First-principles data

With RPBE, we obtain for the (001) surface of ScPt7Ge2 in No. 139 an energy of hydrogen adsorption with the revised Perdew–Burke–Ernzerhof (RPBE) functional of -0.31 eV, an energy of sulfur adsorption with the revised Perdew–Burke–Ernzerhof (RPBE) functional of -1.681 eV and a ΔE_H* − ΔE_S* (RPBE) of 1.37 eV. Calculations on Pb2TeO5 in C2/c with DFT-r2SCAN yield a formation energy per atom of -1.25 eV per atom.